Simulation summary

Task: estimate the HSE06 on r2SCAN+rVV10 geometries result for an unsupported (110) nanosheet comprising 8 cationic layers of m-ZrO2 (P21/c) (both surfaces substituted, each with 1 × (3 O → 2 N) per 39 Å²) (remark: not checked against measurements).
Answer: surface energy (mean of both faces, relative to the crystal and free NH3 and H2O at 0 K) 3.23 J/m², energy relative to the bulk monoclinic (P21/c) phase and free NH3 and H2O at 0 K 972.3 meV per cation, energy change from the bare film (per 3 O replaced by 2 N, taking up NH3 and giving off H2O, negative if favorable) 4.481 eV, magnitude of the difference between its faces' vacuum levels 0.01 eV and change in ionisation energy from the bare film (from the bulk band edge, mean of both faces) -0.24 eV

Task: estimate the r2SCAN on r2SCAN+rVV10 geometries result for a slab model of the orthorhombic Pbcn HfO2 (111) surface (free-standing, 5 cation layers) (indices based on a 4.9 × 5.7 × 5.2 Å unit cell, +3% in-plane biaxial strain, no adsorbates) (remark: not checked against measurements).
Answer: surface energy (mean of both faces, relative to the equally strained crystal) 1.46 J/m², energy relative to the bulk monoclinic (P21/c) phase without strain 616.8 meV per cation, energy of the equally strained crystal that it was cut from relative to the bulk monoclinic (P21/c) phase without strain 151.6 meV per cation and magnitude of the difference between its faces' vacuum levels 0.00 eV

Q: What does LDA on r2SCAN+rVV10 geometries give for a free-standing (110) film of 6 cation layers cut from α-PbO2-type (Pbcn) TiO2 (indexed on a 4.5 × 5.5 × 4.9 Å cell, bare) (remark: not checked against measurements)?
A: The surface energy (mean of both faces) is 1.20 J/m² and the magnitude of the difference between its faces' vacuum levels is 0.01 eV.

Task: estimate the one-shot HSE06 on r2SCAN+rVV10 orbitals and geometries result for a (210)-cut slab of B1-MgO (Fm-3m) with 11 cationic layers and vacuum on both sides (bare surfaces) (remark: not checked against measurements).
Answer: surface energy (mean of both faces) 1.74 J/m² and energy relative to the bulk rock salt (Fm-3m) phase 387.3 meV per cation

Task: estimate the one-shot HSE06 on r2SCAN+rVV10 orbitals and geometries result for a free-standing wurtzite (P6_3mc) AlN(10-10) slab with 6 cation layers (double-sided adsorption, 1 H2O per side per (2×1) cell of 31 Å²) (remark: the same calculation in r2SCAN+rVV10 missed its lab check).
Answer: surface energy (mean of both faces, relative to the crystal and free H2O at 0 K) 0.49 J/m² and energy change from the bare film (per H2O taken up, negative if favorable) -3.613 eV

Task: estimate the RPBE//rev-vdW-DF2 result for an orthorhombic Rh2Si(102) slab in Pnma (outer planes as cut: Si/Si/Si/Rh at depths of 0.0/0.1/0.2/0.4 Å, axes: 5.5 × 3.9 × 7.4 Å) (remark: not checked against measurements).
Answer: surface energy (at mid-range chemical potentials) 1.90 J/m²

Q: What does r2SCAN+rVV10 on rescaled PBEsol geometries give for a cubic tantalum(320) slab in Im-3m (unreconstructed (110) vicinal) (remark: not checked against measurements)?
A: The surface energy is 2.94 J/m².
In experiments on Ta (bcc, Im-3m), the mean surface energy is 2.8 J/m².

Q: What does r2SCAN+rVV10 on rescaled PBEsol geometries give for the (6 -1 1) surface plane of cubic nickel monoaluminide in Pm-3m (unreconstructed, vicinal to Al-ended (100), second lowest-energy edge termination in PBEsol at midway chemical potentials, whose least coordinated atom is Al with 6 neighbours, stoichiometric) (remark: not checked against measurements)?
A: The surface energy (chemical potentials midway between the pure elements' limits) is 2.44 J/m².

Task: estimate the PBEsol on r2SCAN+rVV10 geometries result for a free-standing (0001) film of 4 cation layers cut from wurtzite (P63mc) GaN (2×2 cell, with 3 × (OH⁻ added on the positive face and H⁺ added on the negative face) per 35 Å² cell) (remark: not checked against measurements).
Answer: surface energy (mean of both faces, relative to the crystal and free H2O at 0 K) 0.24 J/m² and energy relative to the bulk wurtzite (P63mc) phase and free H2O at 0 K 65.6 meV per cation

Q: What does rev-vdW-DF2 give for a hexagonal palladium silicide(0001) slab in P-62m (outer planes as cut: Pd3Si2/Pd3Si/Pd3Si2/Pd3Si at depths of 0.0/1.7/3.5/5.2 Å) (remark: not checked against measurements)?
A: The surface energy (at mid-range chemical potentials) is 1.59 J/m², the surface energy (Si-poor limit) is 1.66 J/m² and the surface energy (Si-rich limit) is 1.52 J/m².

Q: What does optB88-vdW//rev-vdW-DF2 give for an orthorhombic titanium disilicide(131) slab in Fddd (outer planes as cut: TiSi2/TiSi/Si/TiSi2 at depths of 0.0/1.7/1.8/2.3 Å, axes: 4.8 × 8.3 × 8.5 Å) (remark: not checked against measurements; in this method the crystal is unstable against its neighbouring phases; the surface reconstructs far from this termination)?
A: The surface energy is 2.10 J/m².

Q: What does PBEsol on r2SCAN+rVV10 geometries give for a free-standing (110) film of 8 cation layers cut from polar orthorhombic (Pca21) Hf0.5Zr0.5O2 (polar axis c, Hf and Zr in alternate planes, with 5 H2O taken up on each face per 37 Å² cell) (remark: the same calculation in r2SCAN+rVV10 missed its lab check)?
A: The surface energy (mean of both faces, relative to the crystal and free H2O at 0 K) is -1.02 J/m² and the energy change from the bare film (per H2O taken up, negative if favorable) is -1.198 eV.

Q: What does rev-vdW-DF2 give for the (103) surface of VAl3 in I4/mmm (outer planes as cut: V/Al/Al/Al at depths of 0.0/0.6/1.1/1.7 Å, axes: 3.8 × 3.8 × 8.3 Å) (remark: not checked against measurements)?
A: The surface energy (at mid-range chemical potentials) is 2.69 J/m², the surface energy (Al-poor limit) is 2.53 J/m² and the surface energy (Al-rich limit) is 2.85 J/m².

Q: What does r2SCAN on r2SCAN+rVV10 geometries give for a free-standing wurtzite (P6_3mc) ZnO(0001) slab with 4 cation layers (2×2 cell, adsorbates: OH⁻ (positive face) and H⁺ (negative face), coverage 2 per 36 Å² on each face) (remark: not checked against measurements)?
A: The surface energy (mean of both faces, relative to the crystal and free H2O at 0 K) is 0.49 J/m² and the energy relative to the bulk wurtzite (P63mc) phase and free H2O at 0 K is 138.6 meV per cation.

Q: What does r2SCAN+rVV10//rev-vdW-DF2 give for a hexagonal tantalum disilicide(10-12) slab in P6_422 (outer planes as cut: Ta/Ta/Si/Si at depths of 0.0/0.4/0.5/0.8 Å) (remark: not checked against measurements; the surface reconstructs far from this termination)?
A: The surface energy (at mid-range chemical potentials) is 3.13 J/m².

Q: What does rev-vdW-DF2 give for a hexagonal vanadium disilicide(11-22) slab in P6_222 (outer planes as cut: VSi2/VSi2/VSi/Si at depths of 0.0/0.3/1.5/1.6 Å) (remark: not checked against measurements)?
A: The surface energy is 2.40 J/m².